We ran MS2 on Cr2TaMoC4 [Pmm2] and found that its DOS near EF (about ±0.2 eV) is 0.479 states/eV per atom.
When KCaNb2O6 [Cmmm] (+1.5% shear strain between [010] and [001]) is calculated with DFT-PBEsol, the DOS near EF (about ±0.2 eV) is 0.175 states/eV per atom, the elastic strain energy is 0.669 meV atom⁻¹ and the tangential stress is 1.143 GPa.